BN [P-6m2], +3% biaxial strain in the (0001) plane, other dimensions held
functional: GFN1-xTB (tight binding)
strain energy: 51.21 meV per atom
mean biaxial stress (tension positive): 27.46 GPa

AuCaAs [P63/mmc], (10-10) in-plane biaxial strain of +1%
functional: vdW-DF-cx
strain energy: 1.504 meV per atom
mean biaxial stress (tension positive): 1.052 GPa

NiPt2Co [Cm], -1.5% strain along [100], no Poisson relaxation
functional: EAM (force field)
strain energy: 3.073 meV per atom
applied uniaxial stress (σ > 0 for tension): -5.192 GPa

RbCs2I3 [I4/mmm], uniaxial [001] strain of +3%
functional: PBE+D3(BJ)
strain energy: 3.432 meV per atom
applied uniaxial stress (σ > 0 for tension): 0.630 GPa